DFT results

Formula; Symmetry; System; Theory; Remark; Result
Sn2ZnMgAs4; No. 82; Zn vacancy, under the most favorable growth conditions for the defect; r2SCAN+rVV10 with HSE06 band edges; further charges may be stable; "formation energy in the 0 charge state with the Fermi level at the valence band maximum 1.94 eV; formation energy in the -2 charge state with the Fermi level at the valence band maximum 2.59 eV"
TiIrPtAl; I-4m2; (001) surface, ending in IrPt over TiAl; DFT-r2SCAN; -; electron work function 4.77 eV
γ-Ca2SiO4; -; F substituting for O, Wyckoff 4c, x = 0.04, y = 0.25, z = 0.7; DFT-HSE06; -; "E(+1/-1) - E_VBM 4.52 eV; E_CBM - E(+1/-1) 1.43 eV"
MoSeS; No. 164; Mo vacancy; r2SCAN+rVV10 with HSE06 band edges; further charges may be stable; "E_ZPL (hole capture, initial charge -2) 0.81 eV; relaxation energy for hole capture in charge state -2 0.10 eV; mean energy of the phonons coupled to hole capture by a centre of charge -2 17 meV; lower bound on the HR factor for hole capture at charge -2 5.8; classical barrier for nonradiative hole capture in charge state -2 1.26 eV; E_em (radiative h⁺ capture, initial charge -2) 0.71 eV"